formula, space group, functional, magnetic moment per atom [Bohr magnetons per atom]
CoGaGe₂, "P3̄m1, #164", r²SCAN, 0.00
PoTe₃V₄, "Pmm2, #25", r²SCAN+rVV10, 0.00
ZrTi2O5, P21/c, r²SCAN+U, 0.00
Au₄S₃Sr, "R3̄c, #167", r²SCAN, 0.00